| formula | system | functional | remark | initial-state contribution to the In 1s binding energy shift from the average over In atoms in the defect-free film [eV] | In 1s binding energy shift in the initial-state approximation, relative to the same atom without the defect [eV] |
|---|---|---|---|---|---|
| InGaZnO4 in a low-density amorphous state at 5.53 g/cm³ | In atom (bonded to 5 O; 3.95 Å from the defect) at an O vacancy (charge +2; the missing O was bonded to 1 In, 1 Ga and 1 Zn; nearest metals Ga at 1.8 Å, Zn at 1.8 Å, In at 2.2 Å, Zn at 2.8 Å and Zn at 3.3 Å) | DFT (r2SCAN) | not checked against measurements; a learned potential made the glass; without the cell's charged background, about 0.2 eV higher per unit of positive charge; with the core hole its sign may differ | -0.36 | 0.07 |